First-principles data

We ran r2SCAN on monoclinic CrFeSb4 (P2/m) and found that its mean atomic volume is 22.0 Å³ per atom.
We ran HSE06 on double perovskite Sr2AlTaO6 (Fm-3m) and found that its computed band gap is 5.23 eV.
When trigonal BaAu2Te2 (P-3m1) is calculated with r²SCAN+rVV10, the enthalpy of formation is -0.78 eV/atom.
When 10^18.8 cm⁻³ Ga-doped silicon grown at a temperature of 600 °C is calculated with VASP (PBEsol with hybrid band edges), the log₁₀ of the free-hole density nh in cm⁻³ is 18.71, the log10 of the compensating charge density in cm⁻³ is 12.37 and the chemical-potential supersaturation is 0.0895 eV.
We ran r2SCAN on hexagonal NiPdAs (P-62m) and found that its mean atomic volume is 13.8 Å³ per atom.
When TiN-gated HfO2/SiO2 (t_HfO2 = 2.4 nm, t_SiO2 = 0.7 nm, Al ×1 and Zr ×2 in cap plane, VO ×3 in O plane, vacancy ×4 in contact plane, O ×2 in 2nd plane) is calculated with drift-diffusion with the PBEsol/HSE06 barrier, the VGS(th) is -0.160 V.
When tetragonal CsIrPb4 (P4/nbm) is calculated with PBE, the enthalpy of formation is -0.05 eV/atom.
We ran r2SCAN on trigonal Cs2Al2Sb2O7 (P-3m1) and found that its magnetization M is 0.00 Bohr magnetons per atom.
We ran PBE on the (010) facet of orthorhombic LaTc4Si2 (Cmmm) and found that its E_surf is 1.41 J/m2.
We ran HSE06 on monoclinic Na4MgHgF8 (P2/m) and found that its computed band gap is 4.66 eV.
When tetragonal CaScSn (I4/mmm) is calculated with PBE, the magnetization M is 0.00 Bohr magnetons per atom.
When GaN:C is calculated with VASP (PBE+U), the defect level above the VBM is 0.8810 eV, the nonradiative hole capture barrier is 0.205 eV and the rate coefficient for radiative electron capture is 0.485 10⁻¹³ cm³/s.
We ran r²SCAN+rVV10 on CaAl2Si2-type BaCd2As2 and found that its magnetization M is 0.00 Bohr magnetons per atom.
When monoclinic CdSb2O4 (C2/m) is calculated with r²SCAN+D4, the crystal density is 6.20 g/cc and the energy relative to the most stable decomposition products is 15 meV/atom.
When C: diamond with 1 S, 2 Si and 1 H added, and 3 C removed, in charge state −1, structure d6efe9 is calculated with our DFT code (PBEsol), the E − E_start is -3.37 eV.
When hexagonal LaSeF (P6_3/mmc) is calculated with r2SCAN, the crystal density is 6.18 g/cc, the energy relative to the most stable decomposition products is -19 meV/atom and the cohesive energy Ec is 5.79 eV/atom.
When C-doped Al43Ga3In2N48 under +2% strain is calculated with HSE (32% exact exchange) with Kumagai-Oba charge correction, the depth of the (+/−) level is 1.34 eV and the U parameter of the defect centre is 0.815 eV.
When triclinic Li13Al5GeO16 (P1) is calculated with a learned potential, on a structure that the potential relaxed and DFT didn't, the MLIP-relaxed volume (no DFT relaxation) is 9.60 Å³ per atom, the energy of formation ΔEf from a machine-learned interatomic potential at the geometry optimized with that potential rather than DFT is -2.696 eV/atom and the ML-potential decomposition energy (negative if stable, structure relaxed by the potential and not by DFT) is 38 meV/atom.
When the (101) facet of orthorhombic ZrCoGe (Pnma) is calculated with PET-MAD (on structures that it relaxed, not DFT), the energy barrier for dissociating gaseous N2 on the surface from a machine learning force field (MLFF), with structures optimised by the same model is 1.02 eV and the N2 dissociation barrier from the adsorbed state, with energies and relaxed structures from a machine-learned interatomic potential is 1.92 eV.
When triclinic ReTeSe (P-1) is calculated with r²SCAN+rVV10, the enthalpy of formation is -0.24 eV/atom.
We ran HSE06, with the vacuum from r²SCAN on the (100) facet of tetragonal MgIn2Se4 (I-4) and found that its ionization energy (HSE06) is 7.26 eV and its electron affinity χ calculated with HSE06 is 4.95 eV.
We ran r²SCAN+rVV10 on cubic LiCa (Pm-3m) and found that its mean atomic volume is 31.9 Å³ per atom.
When monoclinic Cs6LaSc(AsO4)4 (Pm) is calculated with HSE06, the computed band gap is 5.65 eV.
We ran r2SCAN on trigonal Na2ThP2 (P-3m1) (face: (0 0 1)) and found that its Wulff-averaged surface energy is 0.39 J/m2, its fractional area of the dominant set of symmetry-equivalent faces on the Wulff polyhedron is 51 %, its flatness of the equilibrium crystal shape is 2.46, its elongation of the Wulff polyhedron is 1, its Wadell sphericity of the Wulff polyhedron is 0.74 and its energy of formation for a particle 5 nanometres in size is -0.951 eV/atom.
We ran r2SCAN on rhombohedral RbBiF6 (R-3) and found that its crystal density is 5.07 g/cc, its energy relative to the most stable decomposition products is -88 meV/atom and its cohesive energy Ec is 3.44 eV/atom.
We ran r2SCAN on InSe: monolayer InSe with 1 F and 2 O added, structure 0bca78 and found that its E − E_start is -5.87 eV.
We ran r²SCAN+rVV10 on monoclinic Ge5O6F8 (C2/m) and found that its crystal density is 5.24 g/cc, its energy relative to the most stable decomposition products is 22 meV/atom and its cohesive energy Ec is 4.57 eV/atom.
When orthorhombic CsCaZrF7 (Cmcm) is calculated with r2SCAN, the crystal density is 3.89 g/cc, the energy relative to the most stable decomposition products is -4 meV/atom and the cohesive energy Ec is 5.43 eV/atom.
When isolated zirconium in 2-nm-thick HfO2 atop 1.3-nm-thick SiO2 is calculated with HSE06, the binding energy is 0.000 eV.
When orthorhombic La3Ru (Pnma) is calculated with PBE, the magnetization M is 0.00 Bohr magnetons per atom.
We ran r²SCAN+rVV10 on monoclinic Tl2CdO2Cl4 (P2_1/m) and found that its crystal density is 5.73 g/cc, its energy relative to the most stable decomposition products is 15 meV/atom and its cohesive energy Ec is 2.94 eV/atom.
When Si: silicon with 3 N added, in charge state −1, structure e4231c is calculated with our DFT code (PBEsol), the E − E_start is -4.64 eV.